Calculated properties

IrSbAs, (001)-oriented slab, around 9 Å in thickness, indices relative to the ordered structure's axes, outermost As exchanged for P / vdW-DF-cx / work function: 4.7 eV
Ba3Al2Sn2 (Immm), (100) surface, 4.6 Å film / DFT-HSE06 / work function: 2.3 eV
SrAg2AlSe4 (I222), (001) surface, 3.9 Å film / DFT-r2SCAN / work function: 5.6 eV
Sc3HfPd4(11-20) slab (R-3m), slab thickness = 9.3 Å / DFT-r2SCAN / work function: 3.5 eV
NbIr, (001)-oriented slab, slab thickness of about 10 Å / DFT-PBEsol / work function: 4.1 eV
BaCa2Mg(110) slab (P4mm), slab thickness = 5.8 Å / DFT-r2SCAN / work function: 2.6 eV
MnAuAg (I4mm), (110) surface, 4.7 Å film / DFT (LDA) / work function: 4.8 eV
WCu4Al3(110) slab (P4/mmm), slab thickness = 3.9 Å / DFT-r2SCAN / work function: 4.4 eV